Computed values

Q: What does HSE06 ΔSCF on r2SCAN+rVV10 geometries give for a surface Hf atom (bonded to 6 O, and to N of the adsorbate; 0.9 Å below the adsorbate-free surface's top heavy atom; one of 3 alike) beside the adsorbed product of the step HfCp(NMe2)3 → Hf(C5H5)(NMe2)2* + NMe2* on bare, unpassivated (-111) surface of the monoclinic polymorph of HfO2 (coverage 0.76 per nm²) (remark: its lab check passed, but had no case like this; the product may have lower forms; less sure for a transition metal in a compound)?
A: The core-level Hf 4f7/2 binding-energy shift (relative to the substrate's own line) is -0.09 eV.